Relaxed structures from a DFT study of these cases:
- an O vacancy with added N near the interface of Si4O5N2 on Si(001)
- an O vacancy near the interface of Si4O5N2 on Si(001)

They can include metastable forms and reference structures, such as a clean host or a free molecule. Learned potentials proposed many of the starting structures, and made any amorphous part.

A periodic cell (H6N23O53Si154, net moment 1 μB), relaxed in HSE06:
236
Lattice="11.5491 0 0 0 11.5491 0 -0.5436 -0.5228 28.8671" pbc="T T T"
O 10.921 7.271 0.133
O 3.303 11.321 0.345
O 0.399 11.356 0.333
Si 10.306 11.41 0.524
Si 9.309 3.822 0.559
O 5.155 6.035 0.619
Si 4.944 11.244 0.634
Si 2.202 3.573 0.675
Si 4.577 7.542 0.683
Si 5.182 3.293 0.833
Si 9.487 7.438 0.981
Si 2.278 7.595 1.045
Si 1.85 11.358 1.143
Si 9.571 1.786 1.829
O 5.55 8.078 1.873
Si 9.565 9.567 1.971
Si 5.482 1.462 2.139
Si 5.473 5.241 2.055
Si 1.805 5.534 2.051
Si 9.395 5.511 2.215
Si 1.85 1.837 2.252
Si 5.535 9.67 2.308
Si 1.823 9.433 2.406
Si 7.584 1.729 3.27
Si 11.361 1.869 3.427
Si 7.406 5.607 3.416
Si 11.406 5.566 3.438
Si 7.625 9.657 3.4
Si 3.657 5.573 3.528
Si 11.341 9.463 3.535
Si 3.706 1.733 3.65
Si 3.694 9.582 3.765
Si 7.501 3.659 4.742
Si 7.504 7.615 4.709
Si 7.586 -0.055 4.829
Si 11.363 -0.087 4.801
Si 11.357 7.505 4.825
Si 3.703 3.698 4.931
Si 11.38 3.715 4.872
Si 3.702 7.526 4.892
Si 3.647 -0.084 5.079
Si 9.408 7.546 6.146
Si 5.667 -0.101 6.244
Si 9.476 -0.084 6.211
Si 1.747 3.701 6.248
Si 5.649 3.693 6.226
Si 9.415 3.719 6.172
Si 1.736 7.548 6.199
Si 5.647 7.57 6.195
Si 1.667 -0.094 6.274
Si 1.707 9.49 7.546
Si 9.444 9.494 7.518
Si 1.721 1.807 7.63
Si 5.631 1.798 7.614
Si 9.452 1.822 7.588
Si 1.744 5.646 7.592
Si 5.649 5.645 7.566
Si 9.419 5.648 7.552
Si 5.622 9.496 7.564
Si 3.678 1.788 8.937
Si 3.697 5.658 8.929
Si 11.352 5.658 8.938
Si 3.649 9.516 8.878
Si 7.542 9.507 8.922
Si 11.354 9.508 8.912
Si 7.539 1.81 8.97
Si 11.36 1.814 8.976
Si 7.534 5.656 8.961
Si -0.181 -0.134 10.314
Si 3.654 -0.142 10.282
Si 7.522 -0.128 10.31
Si -0.178 3.733 10.316
Si 3.68 3.713 10.286
Si 7.528 3.735 10.32
Si -0.177 7.613 10.285
Si 3.656 7.62 10.267
Si 7.531 7.599 10.298
Si 5.567 -0.13 11.645
Si 9.463 7.63 11.647
Si 5.578 7.683 11.623
Si 1.757 -0.137 11.684
Si 9.443 -0.116 11.674
Si 1.763 3.705 11.664
Si 5.589 3.736 11.661
Si 9.452 3.711 11.668
Si 1.742 7.594 11.668
Si 5.512 5.743 12.903
Si 9.524 5.677 12.927
Si 5.567 1.781 13.002
Si 1.749 5.637 12.998
Si 1.735 1.786 13.059
Si 9.433 1.793 13.053
Si 1.792 9.504 13.081
Si 9.417 9.534 13.059
Si 5.618 9.56 13.095
Si 7.515 5.816 14.066
Si -0.201 1.736 14.435
Si 7.473 1.741 14.38
Si 3.68 1.836 14.409
Si -0.158 5.534 14.379
Si 3.651 5.745 14.384
Si -0.191 9.483 14.367
Si 3.721 9.519 14.502
Si 7.538 9.654 14.519
Si 7.314 3.878 15.273
Si -0.141 7.523 15.617
Si 7.487 7.584 15.611
Si 3.641 3.808 15.722
Si -0.217 -0.21 15.796
Si 3.73 -0.06 15.798
Si -0.273 3.615 15.848
Si 3.698 7.593 15.911
Si 7.606 0.007 16.064
Si 9.042 3.86 16.742
Si 5.62 4.465 16.8
Si 9.447 7.112 16.79
H 1.657 1.657 16.932
Si 1.729 0.17 16.988
Si 5.733 6.829 16.967
Si 1.746 4.147 17.127
Si 1.635 7.388 17.196
Si 5.558 -0.016 17.309
N 9.223 5.446 17.375
Si 9.665 -0.061 17.492
N 1.696 5.755 17.458
O 8.278 2.764 17.773
O 5.345 10.122 18.175
O 6.028 3.954 18.338
N 5.625 1.348 18.443
N 9.785 7.597 18.441
O 9.471 10.181 18.436
O 2.08 3.329 18.499
O 6.246 6.981 18.52
O 10.214 1.072 18.571
Si 6.879 2.598 18.611
Si 9.63 5.962 18.932
Si 1.824 -0.079 19.329
O 10.994 5.278 19.447
Si 1.752 8.349 19.426
Si 9.383 8.906 19.434
O 3.379 8.661 19.458
Si 4.402 9.921 19.508
N 3.539 -0.125 19.598
Si 4.524 1.289 19.816
Si 7.101 7.056 19.897
N 1.14 9.953 19.938
N 1.021 1.395 20.003
Si 1.919 2.929 20.049
N 7.79 8.648 20.011
Si 10.848 1.251 20.076
O 7.39 2.302 20.108
N 8.424 5.901 20.116
O 1.26 7.058 20.402
N 3.465 2.457 20.639
Si 0.404 5.65 20.7
O 7.546 -0.326 20.804
O 10.374 8.979 20.762
O 5.389 9.669 20.763
O 10.581 -0.08 20.938
O 10.144 2.433 20.932
O 1.314 4.263 20.863
H 6.106 6.851 20.95
Si 6.988 9.725 21.053
Si -0.08 10.136 21.147
Si 7.043 1.162 21.231
N 5.369 1.113 21.35
Si 9.007 5.632 21.71
N 10.755 5.866 21.98
H 2.955 0.413 22.127
Si 3.888 1.54 22.106
O 8.638 4.14 22.207
Si 9.241 2.649 22.28
O 7.977 1.638 22.458
O 8.091 6.68 22.546
O 7.274 9.248 22.587
O 0.622 10.315 22.615
Si 7.212 7.796 23.305
O 5.63 7.401 23.372
O 10.136 2.439 23.597
O 3.953 2.005 23.666
H 1.322 4.809 23.675
Si 10.958 6.161 23.674
O 10.786 7.745 24.035
Si 1.02 10.85 24.123
H 7.066 4.37 24.329
N 0.848 5.456 24.287
O 3.229 8.064 24.345
O 2.506 -0.083 24.392
O 9.645 5.541 24.424
O 0.028 0.5 24.541
Si 4.709 7.493 24.698
Si 3.582 1.012 24.937
Si 10.498 1.626 24.938
N 7.821 7.74 24.907
N 0.881 9.454 25.103
N 7.112 4.941 25.16
Si 8.384 6.08 25.293
Si 10.906 8.73 25.323
O 4.911 0.237 25.437
O 4.61 6.011 25.384
Si 2.194 8.471 25.546
O 9.787 9.882 25.46
O 9.233 0.888 25.628
N 5.373 8.605 25.832
Si 1.34 5.522 25.942
O -0.486 2.708 25.986
Si 7.055 8.818 26.032
N 7.274 10.54 26.043
O 3.048 1.93 26.155
Si 5.745 5.13 26.169
O 1.814 7.043 26.215
Si 8.907 10.989 26.268
O 2.47 4.441 26.367
Si 5.928 -0.099 26.67
O 10.903 7.87 26.685
O 2.95 9.343 26.664
N 5.1 3.664 26.8
N 8.873 6.145 26.917
Si 3.404 3.282 27.014
N -0.005 5.216 26.98
Si 4.448 9.086 27.184
O 6.469 1.284 27.318
Si -0.394 3.578 27.338
O 6.307 6.011 27.422
Si 10.463 6.481 27.399
O 7.459 8.362 27.542
Si 6.067 2.741 27.94
Si 7.64 6.78 27.93
N 5.09 10.524 27.893
O 9.228 10.988 27.861
O 0.703 2.838 28.25
O 9.857 3.552 28.267
O 4.381 7.891 28.251
O 7.415 3.418 28.515
H 1.213 7.302 28.555
N 3.184 3.006 28.733

A periodic cell (H6N23O53Si154, charge -1), relaxed in HSE06:
236
Lattice="11.5491 0 0 0 11.5491 0 -0.5436 -0.5228 28.8671" pbc="T T T"
O 10.906 7.286 0.155
O 3.294 11.319 0.336
O 0.383 11.351 0.317
Si 10.291 11.419 0.511
Si 2.192 3.564 0.646
Si 9.294 3.835 0.571
O 5.146 6.03 0.604
Si 4.935 11.249 0.624
Si 4.567 7.537 0.667
Si 5.18 3.293 0.819
Si 9.465 7.444 0.991
Si 2.267 7.58 1.03
Si 1.836 11.349 1.127
Si 9.559 1.787 1.822
O 5.546 8.073 1.852
Si 5.46 5.237 2.044
Si 1.79 5.518 2.032
Si 9.548 9.573 1.962
Si 5.475 1.462 2.125
Si 1.835 1.83 2.227
Si 9.37 5.515 2.224
Si 5.525 9.664 2.292
Si 1.809 9.419 2.383
Si 7.575 1.716 3.26
Si 11.353 1.857 3.413
Si 7.384 5.599 3.42
Si 11.395 5.552 3.427
Si 7.611 9.646 3.389
Si 3.641 5.557 3.512
Si 11.33 9.448 3.516
Si 3.692 1.722 3.627
Si 3.68 9.562 3.741
Si 7.49 3.642 4.733
Si 7.492 7.604 4.704
Si 7.577 -0.071 4.814
Si 11.349 7.49 4.812
Si 11.359 11.443 4.779
Si 3.695 3.68 4.915
Si 11.373 3.698 4.86
Si 3.691 7.509 4.876
Si 3.634 11.445 5.048
Si 9.401 7.524 6.135
Si 9.473 -0.113 6.186
Si 1.741 3.676 6.235
Si 5.639 3.664 6.214
Si 9.408 3.692 6.161
Si 1.728 7.526 6.186
Si 5.634 7.549 6.183
Si 1.661 11.428 6.25
Si 5.652 11.418 6.214
Si 5.643 5.619 7.549
Si 9.414 5.62 7.538
Si 1.703 9.469 7.531
Si 5.612 9.475 7.547
Si 9.441 9.472 7.504
Si 1.718 1.772 7.608
Si 5.619 1.756 7.586
Si 9.452 1.783 7.564
Si 1.74 5.621 7.577
Si 3.674 1.742 8.913
Si 7.532 1.744 8.929
Si 3.693 5.625 8.913
Si 7.528 5.62 8.945
Si 11.349 5.623 8.924
Si 3.644 9.489 8.866
Si 7.534 9.481 8.901
Si 11.353 9.478 8.899
Si 11.36 1.77 8.953
Si 3.655 7.59 10.249
Si -0.176 -0.169 10.308
Si 3.655 -0.177 10.28
Si 7.521 -0.169 10.31
Si -0.177 3.685 10.289
Si 3.679 3.665 10.251
Si 7.517 3.663 10.258
Si -0.177 7.58 10.267
Si 7.528 7.576 10.272
Si 1.769 3.65 11.63
Si 9.428 3.626 11.6
Si 5.597 3.666 11.611
Si 9.458 7.6 11.62
Si 5.58 7.653 11.6
Si 1.761 -0.181 11.685
Si 5.565 -0.171 11.654
Si 9.451 -0.164 11.673
Si 1.744 7.553 11.651
Si 9.474 5.596 12.813
Si 5.532 5.676 12.818
Si 5.559 1.747 13.009
Si 9.443 1.749 13.048
Si 1.753 5.578 12.955
Si 1.747 1.747 13.056
Si 1.8 9.454 13.08
Si 5.611 9.516 13.105
Si 9.447 9.489 13.068
Si 7.509 5.765 14.01
Si -0.23 5.422 14.22
Si 3.704 5.658 14.285
Si -0.185 1.698 14.436
Si 7.477 1.717 14.372
Si 3.675 1.798 14.437
Si -0.16 9.399 14.396
Si 3.715 9.436 14.525
Si 7.553 9.617 14.507
Si 7.333 3.858 15.268
Si -0.116 7.333 15.501
Si 7.535 7.528 15.563
Si 3.604 3.803 15.73
Si -0.175 -0.25 15.802
Si 3.724 -0.119 15.817
Si -0.251 3.611 15.818
Si 3.727 7.438 15.846
Si 7.613 -0.018 16.053
Si 9.077 3.859 16.728
Si 9.493 7.072 16.749
Si 5.622 4.448 16.77
Si 5.78 6.8 16.921
Si 1.743 0.171 17.035
H 1.73 1.672 16.986
Si 1.707 4.417 17.049
Si 1.668 6.942 16.955
Si 5.564 -0.045 17.321
N 9.293 5.421 17.402
Si 9.687 -0.03 17.464
O 8.296 2.752 17.742
N 1.304 7.987 18.155
O 5.346 10.126 18.235
O 6.043 3.954 18.315
N 5.646 1.357 18.415
N 9.7 7.639 18.385
O 9.455 10.246 18.437
O 10.244 1.12 18.527
O 1.98 3.713 18.523
O 6.297 6.989 18.475
Si 6.901 2.602 18.579
Si 9.685 6.023 18.935
Si 1.838 -0.031 19.38
Si 9.384 8.952 19.399
O 11.106 5.47 19.468
N 3.559 -0.066 19.61
Si 1.79 8.403 19.639
Si 4.412 9.964 19.588
O 3.423 8.703 19.682
Si 4.534 1.35 19.777
N 1.039 1.521 19.947
Si 7.137 7.092 19.86
Si 10.868 1.338 20.031
Si 1.913 3.072 20.011
N 7.798 8.692 20.013
O 7.408 2.325 20.082
N 8.473 5.946 20.12
N 1.207 10.056 20.107
N 3.475 2.552 20.562
O 1.351 7.135 20.713
O 10.372 9.06 20.73
O 7.572 -0.278 20.835
Si 0.45 5.755 20.798
O 5.425 9.769 20.836
O 10.598 0.025 20.922
O 10.137 2.512 20.89
O 1.319 4.331 20.949
H 6.136 6.871 20.908
Si 7.024 9.768 21.074
Si 7.044 1.211 21.221
Si -0.104 10.223 21.174
N 5.366 1.2 21.327
Si 9.014 5.666 21.718
N 10.742 5.899 22.025
H 2.901 0.54 22.079
Si 3.874 1.635 22.053
O 8.641 4.176 22.223
Si 9.25 2.687 22.254
O 7.974 1.696 22.448
O 8.085 6.691 22.568
O 7.322 9.277 22.606
O 0.48 10.386 22.699
Si 7.221 7.825 23.308
O 5.631 7.446 23.368
O 3.95 2.053 23.634
O 10.158 2.433 23.561
H 1.345 4.869 23.676
Si 10.949 6.18 23.706
O 10.781 7.761 24.083
Si 0.988 10.9 24.164
H 7.075 4.393 24.332
N 0.841 5.472 24.31
O 3.221 8.089 24.348
O 2.495 -0.046 24.359
O 9.646 5.552 24.462
O 0.046 0.56 24.664
Si 4.704 7.52 24.688
Si 3.574 1.05 24.895
Si 10.468 1.67 24.942
N 7.816 7.758 24.919
N 0.876 9.492 25.134
N 7.112 4.959 25.167
Si 8.379 6.103 25.305
O 4.894 0.266 25.418
O 4.609 6.034 25.37
Si 10.903 8.763 25.351
Si 2.188 8.501 25.548
O 9.779 9.914 25.465
O 9.193 0.921 25.607
N 5.366 8.623 25.831
O 10.966 2.787 25.988
Si 1.337 5.554 25.956
Si 7.047 8.836 26.036
N 7.258 10.558 26.035
O 3.04 1.968 26.118
Si 5.738 5.153 26.163
O 1.808 7.076 26.224
Si 8.887 11.021 26.256
O 2.47 4.479 26.386
Si 5.908 -0.081 26.65
O 10.889 7.919 26.726
O 2.949 9.371 26.665
N 5.095 3.686 26.794
N 8.866 6.173 26.932
Si 3.4 3.3 27.001
N -0.007 5.258 26.999
Si 4.443 9.1 27.181
O 6.454 1.3 27.299
Si -0.411 3.622 27.347
O 6.297 6.032 27.42
Si 10.454 6.516 27.417
O 7.443 8.385 27.551
Si 6.065 2.756 27.925
Si 7.627 6.802 27.936
N 5.083 10.54 27.884
O 9.209 11.025 27.851
O 0.709 2.846 28.202
O 4.367 7.899 28.242
O 9.883 3.608 28.333
O 7.426 3.419 28.486
H 1.208 7.286 28.539
N 3.181 2.998 28.717

A periodic cell (H6N23O53Si154, charge -1), relaxed in HSE06:
236
Lattice="11.5491 0 0 0 11.5491 0 -0.5436 -0.5228 28.8671" pbc="T T T"
O 10.92 7.274 0.124
O 3.302 11.326 0.34
O 0.398 11.361 0.328
Si 10.305 11.415 0.521
Si 9.309 3.827 0.554
O 5.154 6.041 0.615
Si 4.943 11.25 0.631
Si 2.202 3.579 0.669
Si 4.575 7.548 0.678
Si 5.181 3.3 0.828
Si 9.486 7.444 0.975
Si 2.277 7.601 1.042
Si 1.849 11.364 1.14
Si 9.571 1.792 1.826
O 5.551 8.085 1.865
Si 1.805 5.539 2.046
Si 9.565 9.571 1.968
Si 5.481 1.469 2.134
Si 5.472 5.247 2.052
Si 1.85 1.843 2.246
Si 9.394 5.516 2.209
Si 5.535 9.676 2.305
Si 1.823 9.44 2.403
Si 7.584 1.734 3.268
Si 11.361 1.874 3.423
Si 7.406 5.613 3.414
Si 11.406 5.572 3.434
Si 7.625 9.662 3.398
Si 3.657 5.579 3.525
Si 11.341 9.469 3.533
Si 3.706 1.739 3.646
Si 3.694 9.588 3.763
Si 7.501 3.665 4.741
Si 7.505 7.619 4.709
Si 11.364 -0.081 4.799
Si 7.587 -0.05 4.827
Si 11.358 7.51 4.823
Si 3.703 3.704 4.929
Si 11.381 3.721 4.869
Si 3.702 7.532 4.891
Si 3.648 -0.079 5.076
Si 9.41 7.551 6.145
Si 5.667 -0.095 6.244
Si 9.477 -0.078 6.21
Si 1.747 3.707 6.248
Si 5.649 3.698 6.226
Si 9.417 3.724 6.171
Si 1.736 7.553 6.199
Si 5.647 7.575 6.195
Si 1.668 -0.088 6.272
Si 1.708 9.496 7.545
Si 9.447 9.499 7.517
Si 1.722 1.812 7.63
Si 5.631 1.804 7.615
Si 9.455 1.828 7.587
Si 1.745 5.651 7.593
Si 5.649 5.65 7.567
Si 9.421 5.652 7.552
Si 5.623 9.502 7.564
Si 3.678 1.794 8.939
Si 3.697 5.663 8.932
Si 11.355 5.662 8.941
Si 3.648 9.521 8.88
Si 7.545 9.51 8.919
Si 11.357 9.512 8.915
Si 7.542 1.817 8.968
Si 11.362 1.82 8.979
Si 7.536 5.66 8.961
Si -0.178 -0.129 10.317
Si 3.654 -0.136 10.285
Si 7.528 -0.123 10.303
Si -0.175 3.738 10.322
Si 3.68 3.718 10.291
Si 7.53 3.741 10.322
Si -0.174 7.618 10.29
Si 3.655 7.626 10.27
Si 7.534 7.604 10.298
Si 5.575 -0.123 11.638
Si 5.581 7.687 11.621
Si 1.758 -0.132 11.692
Si 9.444 -0.112 11.674
Si 1.765 3.713 11.673
Si 5.592 3.746 11.664
Si 9.453 3.717 11.67
Si 1.744 7.594 11.678
Si 9.464 7.631 11.65
Si 9.534 5.679 12.935
Si 5.505 5.753 12.909
Si 5.567 1.784 12.998
Si 1.752 5.64 13.019
Si 1.736 1.792 13.069
Si 9.438 1.796 13.054
Si 1.796 9.506 13.089
Si 9.424 9.538 13.06
Si 5.622 9.572 13.086
Si 7.515 5.82 14.056
Si -0.205 1.754 14.444
Si 7.472 1.751 14.373
Si 3.688 1.857 14.411
Si -0.161 5.532 14.397
Si 3.658 5.755 14.401
Si -0.19 9.467 14.375
Si 3.736 9.514 14.498
Si 7.541 9.652 14.515
Si 7.311 3.886 15.271
Si -0.108 7.521 15.65
Si 7.493 7.582 15.61
Si 3.614 3.814 15.745
Si -0.214 -0.209 15.784
Si 3.733 -0.054 15.781
Si -0.247 3.613 15.89
Si 3.685 7.617 15.933
Si 7.606 0.011 16.056
Si 9.05 3.858 16.72
Si 5.611 4.474 16.786
Si 9.456 7.11 16.775
H 1.659 1.661 16.904
Si 1.732 0.176 16.975
Si 5.725 6.836 16.95
Si 1.754 4.204 17.168
Si 1.665 7.331 17.209
Si 5.553 -0.011 17.301
N 9.208 5.445 17.366
Si 9.668 -0.06 17.482
N 1.711 5.753 17.658
O 8.277 2.76 17.759
O 5.34 10.132 18.177
O 6.028 3.961 18.328
N 5.624 1.353 18.439
N 9.771 7.593 18.437
O 9.47 10.182 18.428
O 2.087 3.274 18.483
O 6.232 6.995 18.511
O 10.212 1.068 18.571
Si 6.879 2.607 18.595
Si 9.608 5.958 18.919
Si 1.818 -0.071 19.319
Si 1.746 8.351 19.4
Si 9.38 8.906 19.423
O 10.947 5.257 19.464
O 3.375 8.671 19.483
Si 4.394 9.929 19.508
N 3.534 -0.114 19.597
Si 4.519 1.299 19.805
Si 7.088 7.069 19.882
N 1.133 9.965 19.928
N 1.016 1.394 20.013
Si 1.915 2.932 20.036
N 7.786 8.657 20.005
Si 10.846 1.251 20.073
O 7.388 2.312 20.098
N 8.402 5.909 20.11
O 1.233 7.08 20.409
N 3.46 2.462 20.642
Si 0.4 5.658 20.669
O 7.548 -0.316 20.803
O 1.311 4.271 20.846
O 10.366 8.986 20.756
O 5.388 9.687 20.765
O 10.573 -0.075 20.946
O 10.139 2.435 20.929
H 6.099 6.876 20.947
Si 6.987 9.735 21.043
Si -0.083 10.141 21.133
Si 7.04 1.173 21.218
N 5.368 1.121 21.344
Si 9.005 5.638 21.693
N 10.752 5.872 21.971
H 2.96 0.409 22.13
Si 3.886 1.542 22.096
O 8.637 4.149 22.205
Si 9.235 2.656 22.269
O 7.968 1.65 22.452
O 8.094 6.678 22.553
O 7.273 9.254 22.581
O 0.616 10.315 22.61
Si 7.213 7.802 23.293
O 5.629 7.406 23.369
O 10.127 2.443 23.593
H 1.373 4.888 23.642
O 3.95 2.008 23.661
Si 10.955 6.168 23.658
O 10.778 7.752 24.027
Si 1.015 10.852 24.111
H 7.063 4.386 24.316
N 0.844 5.464 24.281
O 3.227 8.068 24.343
O 2.5 -0.08 24.393
O 9.654 5.547 24.431
O 0.023 0.502 24.538
Si 4.708 7.499 24.691
Si 3.578 1.016 24.927
Si 10.493 1.63 24.928
N 7.818 7.747 24.9
N 0.878 9.458 25.099
N 7.113 4.947 25.154
Si 8.385 6.089 25.282
Si 10.903 8.733 25.313
O 4.906 0.24 25.433
O 4.61 6.017 25.379
Si 2.19 8.475 25.542
O 9.784 9.885 25.459
O 9.231 0.892 25.626
N 5.37 8.611 25.827
Si 1.338 5.528 25.932
O -0.489 2.708 25.982
Si 7.052 8.823 26.024
N 7.271 10.545 26.039
O 3.049 1.935 26.15
Si 5.746 5.136 26.162
O 1.817 7.046 26.215
Si 8.905 10.993 26.264
O 2.468 4.447 26.36
Si 5.925 -0.095 26.663
O 10.902 7.874 26.677
O 2.948 9.348 26.66
N 5.1 3.67 26.794
N 8.869 6.152 26.91
Si 3.403 3.287 27.006
N -0.007 5.22 26.97
Si 4.445 9.091 27.179
O 6.465 1.289 27.312
Si -0.395 3.582 27.329
O 6.306 6.015 27.418
Si 10.46 6.485 27.389
O 7.455 8.367 27.536
Si 6.066 2.746 27.934
Si 7.639 6.786 27.924
N 5.088 10.528 27.889
O 9.225 10.992 27.858
O 0.704 2.846 28.242
O 4.379 7.895 28.245
O 9.859 3.558 28.263
O 7.416 3.421 28.506
H 1.213 7.309 28.552
N 3.184 3.013 28.726

A periodic cell (H6N23O53Si154, net moment 1 μB), relaxed in HSE06:
236
Lattice="11.5491 0 0 0 11.5491 0 -0.5436 -0.5228 28.8671" pbc="T T T"
O 10.912 7.284 0.164
O 3.299 11.32 0.345
O 0.389 11.352 0.327
Si 10.297 11.418 0.52
Si 9.298 3.834 0.578
O 5.15 6.031 0.615
Si 4.939 11.249 0.634
Si 2.196 3.565 0.661
Si 4.572 7.539 0.679
Si 5.182 3.292 0.831
Si 9.471 7.444 1.002
Si 2.272 7.583 1.04
Si 1.842 11.351 1.137
Si 9.563 1.788 1.83
O 5.55 8.074 1.865
Si 1.795 5.521 2.043
Si 9.553 9.574 1.971
Si 5.479 1.461 2.137
Si 5.465 5.238 2.053
Si 1.84 1.83 2.24
Si 9.377 5.514 2.232
Si 5.53 9.665 2.302
Si 1.814 9.422 2.394
Si 7.579 1.718 3.268
Si 11.356 1.859 3.422
Si 7.389 5.6 3.426
Si 11.4 5.554 3.437
Si 7.616 9.649 3.397
Si 3.646 5.56 3.522
Si 11.335 9.451 3.526
Si 3.697 1.723 3.639
Si 3.685 9.566 3.752
Si 7.494 3.644 4.74
Si 7.496 7.606 4.711
Si 7.581 -0.068 4.823
Si 11.352 7.493 4.82
Si 11.361 11.446 4.789
Si 3.698 3.683 4.925
Si 11.376 3.701 4.869
Si 3.695 7.512 4.885
Si 3.638 11.448 5.061
Si 9.403 7.527 6.142
Si 9.475 -0.109 6.196
Si 1.744 3.68 6.243
Si 5.644 3.668 6.223
Si 9.411 3.696 6.168
Si 1.732 7.53 6.194
Si 5.639 7.552 6.19
Si 5.657 11.422 6.225
Si 1.663 11.433 6.26
Si 9.416 5.625 7.544
Si 1.706 9.472 7.538
Si 9.442 9.475 7.51
Si 1.72 1.778 7.617
Si 5.624 1.762 7.597
Si 9.452 1.789 7.573
Si 1.742 5.625 7.583
Si 5.647 5.623 7.556
Si 5.616 9.479 7.554
Si 3.677 1.749 8.921
Si 7.535 1.753 8.944
Si 3.696 5.63 8.918
Si 11.351 5.628 8.928
Si 3.646 9.494 8.871
Si 7.537 9.486 8.909
Si 11.354 9.483 8.904
Si 11.36 1.776 8.961
Si 7.531 5.626 8.952
Si -0.179 -0.164 10.312
Si 3.657 -0.171 10.284
Si 7.523 -0.166 10.319
Si -0.178 3.692 10.295
Si 3.683 3.673 10.259
Si 7.521 3.676 10.274
Si -0.177 7.585 10.271
Si 3.657 7.595 10.252
Si 7.53 7.58 10.28
Si 9.433 3.637 11.616
Si 1.769 3.652 11.633
Si 5.598 3.674 11.624
Si 9.461 7.607 11.628
Si 5.58 7.66 11.605
Si 1.76 -0.171 11.684
Si 5.565 -0.165 11.659
Si 9.452 -0.158 11.683
Si 1.745 7.558 11.651
Si 9.478 5.612 12.833
Si 5.542 5.689 12.831
Si 5.564 1.751 13.015
Si 1.753 5.582 12.953
Si 1.744 1.752 13.059
Si 9.44 1.756 13.056
Si 1.797 9.462 13.073
Si 5.615 9.52 13.109
Si 9.443 9.493 13.076
Si 7.513 5.776 14.033
Si -0.216 5.424 14.238
Si 3.698 5.649 14.289
Si -0.187 1.701 14.439
Si 7.478 1.722 14.383
Si 3.676 1.796 14.432
Si -0.155 9.425 14.397
Si 3.705 9.467 14.518
Si 7.551 9.629 14.519
Si 7.329 3.863 15.279
Si -0.147 7.359 15.499
Si 7.521 7.544 15.582
Si 3.615 3.791 15.734
Si -0.183 -0.236 15.814
Si 3.726 -0.106 15.826
Si -0.268 3.605 15.829
Si 3.748 7.464 15.82
Si 7.614 -0.011 16.065
Si 9.064 3.865 16.747
Si 5.62 4.442 16.789
Si 9.481 7.081 16.778
Si 1.67 6.825 16.9
Si 1.742 0.177 17.036
H 1.729 1.678 17.008
Si 1.708 4.34 17.049
Si 5.774 6.791 16.953
Si 5.568 -0.04 17.326
N 9.285 5.431 17.417
Si 9.681 -0.033 17.48
O 8.293 2.759 17.762
N 1.496 7.983 18.078
O 5.348 10.121 18.228
O 6.036 3.95 18.332
N 5.642 1.352 18.429
N 9.77 7.639 18.411
O 9.467 10.234 18.448
O 10.24 1.116 18.541
O 1.986 3.701 18.541
O 6.295 6.982 18.499
Si 6.897 2.599 18.599
Si 9.691 6.014 18.953
Si 1.84 -0.037 19.376
Si 9.39 8.947 19.421
O 11.114 5.443 19.466
N 3.557 -0.082 19.619
Si 4.425 9.961 19.584
Si 1.812 8.403 19.669
O 3.431 8.686 19.654
Si 4.535 1.337 19.796
Si 7.137 7.081 19.887
Si 10.867 1.328 20.044
N 1.041 1.505 19.954
Si 1.919 3.053 20.03
N 7.802 8.681 20.016
O 7.405 2.32 20.098
N 8.478 5.943 20.13
N 1.193 10.023 20.08
N 3.478 2.537 20.577
O 1.325 7.127 20.653
O 7.57 -0.287 20.832
Si 0.439 5.724 20.81
O 10.376 9.046 20.753
O 5.427 9.745 20.831
O 10.607 0.006 20.923
O 10.143 2.501 20.906
H 6.133 6.861 20.93
O 1.324 4.319 20.959
Si 7.027 9.759 21.082
Si 7.046 1.2 21.235
Si -0.099 10.209 21.19
N 5.367 1.181 21.34
Si 9.013 5.661 21.736
N 10.747 5.893 22.031
H 2.907 0.526 22.09
Si 3.879 1.621 22.076
O 8.639 4.168 22.222
Si 9.252 2.68 22.27
O 7.982 1.681 22.459
O 8.083 6.697 22.564
O 7.324 9.272 22.61
O 0.522 10.377 22.689
Si 7.221 7.823 23.324
O 5.633 7.445 23.376
O 3.955 2.047 23.648
O 10.161 2.441 23.575
H 1.261 4.756 23.726
Si 10.954 6.177 23.721
O 10.796 7.756 24.09
Si 1.002 10.897 24.172
H 7.076 4.384 24.347
N 0.847 5.466 24.313
O 2.505 -0.049 24.37
O 3.226 8.091 24.352
O 9.637 5.551 24.453
O 0.047 0.556 24.642
Si 4.707 7.518 24.7
Si 3.582 1.046 24.916
N 7.821 7.755 24.928
Si 10.478 1.667 24.953
N 0.88 9.49 25.137
N 7.112 4.957 25.176
Si 8.38 6.098 25.317
O 4.904 0.264 25.428
O 4.611 6.033 25.38
Si 10.908 8.761 25.362
O 9.785 9.912 25.468
O 9.205 0.918 25.617
Si 2.194 8.499 25.555
N 5.371 8.622 25.84
O 10.991 2.78 25.993
Si 1.34 5.548 25.965
Si 7.052 8.836 26.047
N 7.266 10.557 26.044
O 3.043 1.963 26.134
Si 5.739 5.151 26.175
O 1.804 7.073 26.22
Si 8.895 11.018 26.266
O 2.471 4.472 26.391
Si 5.917 -0.082 26.664
O 10.893 7.915 26.733
O 2.953 9.367 26.673
N 5.098 3.684 26.805
N 8.872 6.169 26.94
Si 3.403 3.298 27.015
N -0.002 5.253 27.009
Si 4.447 9.099 27.192
O 6.462 1.3 27.31
Si -0.405 3.616 27.357
O 6.301 6.033 27.428
Si 10.46 6.512 27.428
O 7.451 8.383 27.56
Si 6.068 2.755 27.937
Si 7.632 6.8 27.947
N 5.088 10.539 27.894
O 9.218 11.02 27.859
O 0.71 2.844 28.221
O 9.879 3.597 28.327
O 4.372 7.899 28.253
O 7.425 3.424 28.502
H 1.213 7.288 28.548
N 3.184 3 28.73
